First-principles data

| crystal | space group | functional | computed band gap [eV] |
|---|---|---|---|
| B4AsP3 | P6_3mc, #186 | hybrid DFT (HSE06) | 1.59 |